NaSrP [P-62m] was studied in r2SCAN+rVV10, where its maximum Brillouin figure of merit n⁷p²/(ρv) equals 15.4 10⁻⁹ m² s/kg, its pressure dependence of the mean index of refraction d⟨n⟩/dP equals -3.31 10⁻³ per GPa, its stress-optical constant C_max equals 9.5 per TPa and its largest longitudinal-mode acousto-optic figure of merit equals 2.24 10⁻¹⁵ s³/kg.
MgNaH3 [R-3c] was studied in r2SCAN+rVV10, where its magnetization M equals 0.0 μB/atom.